[DFT (r2SCAN)] C (space group Fd-3m), interstitial vanadium (V, which isn't a vacancy), in the lowest form on its migration path (remark: a rival form or path lies close; this method missed its lab check): lowest eigenvalue of the elastic dipole tensor in charge state 0 (positive for lattice expansion) = 20.2 eV, P2 (q = 0), elastic dipole tensor eigenvalue with P1 ≤ P2 ≤ P3 (positive for expansion) = 45.8 eV, largest principal value of the elastic dipole tensor in charge state 0 (positive for lattice expansion) = 95.3 eV
[ωB97X-D3(BJ)] gaseous IrOF2, name: difluorooxoiridium: harmonic frequency 1 of 6 (lowest to highest) = 159 cm⁻¹, harmonic frequency 2 of 6 (lowest to highest) = 202 cm⁻¹, harmonic frequency 3 of 6 (lowest to highest) = 207 cm⁻¹, harmonic frequency 4 of 6 (lowest to highest) = 680 cm⁻¹, harmonic frequency 5 of 6 (lowest to highest) = 682 cm⁻¹, harmonic frequency 6 of 6 (lowest to highest) = 1098 cm⁻¹
[r2SCAN ΔSCF on r2SCAN+rVV10 geometries] bare Cu(111), Se atom (bonded to 2 H, and to Cu of the surface) of intact adsorbed H2Se, coverage 1.14 per nm² (remark: not checked against measurements): XPS chemical shift of Se 3d5/2 vs. Se bonded to 2 H in H2Se(g) (adsorbate-free surface work function added) = -1.32 eV, selenium 3d5/2 chemical shift (initial-state part, relative to selenium bonded to 2 H in H2Se vapour, after adding the work function of the surface without adsorbates) = 1.95 eV, final-state (FS) term of the Se 3d5/2 CLS (ref. Se bound to 2 H in H2Se gas, adsorbate-free surface WF added) = -3.27 eV
[HSE06-D3(BJ)//r2SCAN+rVV10] hydroxylated (0001) surface of α-Al2O3 with a bridging OH density of 15.3 nm⁻², reaction O-H* + SiH(NMe2)3 → O-SiH(NMe2)2* + HNMe2 (first ligand exchange), surface cell area 1.37 nm² (remark: r2SCAN+rVV10 missed its lab check on barriers): ETS − E(separated reactants) = 0.66 eV, Ea,rev (from adsorbed products) = 1.92 eV
[r2SCAN + spin-orbit coupling + Boltzmann transport with a constant relaxation time] PtSbSe (space group #198), r²SCAN geometry (remark: the same calculation in r2SCAN missed its lab check on Hall coefficients for a constant mean free path; the mean Hall coefficient's sign depends on the scattering that is assumed): ordinary Hall coefficient R0 in the weak-field limit at 295 K (negative for electron-like carriers) = -6.43 ×10⁻¹⁰ m³/C
[transition-state theory on optB88-vdW//r2SCAN+rVV10] clean (110) facet of W, reaction C2H3O2* → CH3* + CO2 at a full inhibitor layer of acetic acid (bound by AcOH → C2H3O2* + ½ H2; 7.4 per nm²), 1.48 nm² surface unit cell (remark: r2SCAN+rVV10 missed its lab check on layers' densities and losses; a higher saddle may lie on the way; faster ways of decomposing weren't searched; the loss may only thin the layer; with estimated vibrations): log10 of the net turnover frequency in s⁻¹ at 150 °C, neglecting competing reactions = -25.8, log10 of the net turnover frequency in s⁻¹ at 250 °C, neglecting competing reactions = -18.3, log10 of the net turnover frequency in s⁻¹ at 350 °C, neglecting competing reactions = -13.2, log10 of the net turnover frequency in s⁻¹ at 450 °C, neglecting competing reactions = -9.6
[optB86b-vdW on r2SCAN geometries] tantalum carbide (TaC) (space group #225), vacancy-mediated Ge diffusion, substituting for C, as a complex with a vacant C site (remark: not checked against measurements; activation energies built on it missed their lab check): 3D migration barrier = 3.66 eV, peak energy of the highest impurity–vacancy exchange step, measured from the most strongly bound impurity–vacancy pair = 3.66 eV
[ωB97M(2)//PBE0-D3(BJ)] the gas-phase reaction Zn(NEtMe)2 + NH3 → Zn(NH2)(NEtMe) + HNEtMe (remark: not checked against measurements; the barrier from the reactants' complex may be much higher): Δ‡H (one step, 298 K, from separated reactants) = 4.4 kJ/mol
[TASK on r2SCAN geometries] Si3Ge (P-4m2) with a substitutional N concentration of 7.5×10²⁰/cm³ (6.25% of Ge lattice sites), ordered alloy, periodic array of neutral dopants, at the undoped r2SCAN lattice, site symmetry m, no spin-orbit coupling (remark: not checked against measurements; another form is close in energy, and other methods may prefer it): valence-band shift ΔEv relative to the undoped crystal, aligned at the host cores = -0.065 eV, spectral weight retained by the valence band edge = 87 %, N character of the VBM = 2.1 %, VBM spin splitting (minority − majority) = -0.024 eV, doping-induced conduction band edge shift (aligned at the host cores) = -0.005 eV, remaining spectral weight at the bottom of the conduction band = 73 %
[HSE06 on r2SCAN geometries] amorphous oxide with a metal composition of In:Ga:Zn = 1:1:2, O atom (bonded to 1 In, 1 Ga and 2 Zn; 2.57 Å from the defect) at an O vacancy holding one H (charge +1; as H on metal; the missing O was bonded to 1 In, 1 Ga and 2 Zn; nearest metals Zn at 1.9 Å, Zn at 1.9 Å, In at 2.3 Å, Ga at 2.9 Å and Ga at 3.6 Å) (remark: such values missed their lab check; a learned potential made the glass; the sign means little, as η is near 1): C_Q(¹⁷O) = -2.11 MHz
[B2GP-PLYP-D3(BJ)//ωB97X-D3(BJ)] gaseous GaF, name: gallium monofluoride: IE_v = 10.61 eV
[LC-ωPBE] N dangling bond (backed by three Ga) near the interface of SiO2 on the polar faces of GaN, 1.0 Å into the GaN from interface 2, the N face, (000-1), of GaN against SiO2, total charge 0, reaction: N• + H2 → N-H + H (remark: one path at one site in one model; the products have a lower arrangement; not checked against measurements): relative energy of the final state (zero: separated neutral dangling bond and H2 gas molecule) = 0.09 eV
[scalar-relativistic r2SCAN] two-atom system of uncharged Be and La in free space, head-on approach along the lowest potential curve found, at the stated c.m. energy (remark: not checked against measurements): closest-approach distance at 300 eV = 0.597 angstrom, closest-approach distance at 1000 eV = 0.3834 angstrom, closest-approach distance at 3000 eV = 0.2389 angstrom
[r2SCAN-D4/SMD//B3LYP-D4] the aqueous oxidation of the Ge-Ge bond of GeF3-GeH3 (a cluster model of germanium) by H2O2, 3 further explicit waters, etchant at 1 mol/L, multistep oxidation (remark: this method missed its lab check; the change with temperature is unreliable; B3LYP-D4 and ωB97M-V disagree, so the saddle may be misplaced; ωB97M-V's barriers for Ge and SiGe are far above those from measured etch rates): log₁₀(k_TST/s⁻¹) per bond (80 °C, [etchant] = 1 M) = 2.9
[RPBE ΔSCF on r2SCAN+rVV10 geometries] uncovered (111) face of CoSi2 with a terminal silicon–cobalt–silicon trilayer, F atom (bonded to Ti, and to Si of the surface; one of 2 alike) of intact adsorbed TiF4, adsorption density 0.91 nm⁻² (remark: not checked against measurements): BE(F 1s) + Φ(adsorbate-free surface) − BE(F 1s, F bonded to Ti in TiF4 gas) = -2.06 eV
[B2GP-PLYP-D3(BJ)//ωB97X-D3(BJ)] gas-phase ion-pair formation e⁻ + WCp(CO)2(NO) → WCp(CO)(NO)⁻ + CO⁺ + e⁻ (remark: not checked against measurements; spin-contaminated): thermochemical threshold at 0 K = 15.47 eV